[r2SCAN meta-GGA] TaNbFe (Ima2): d ln M/d ln V = 2.34, modulus of hydrostatic compression = 192 GPa
[r2SCAN+rVV10] Fr2NbBr5Cl (I4mm): average Bader volume of Fr = 40.6 Å³, average Bader volume of Nb = 13.1 Å³, average Bader volume of Br = 36.9 Å³, average Bader volume of Cl = 32.3 Å³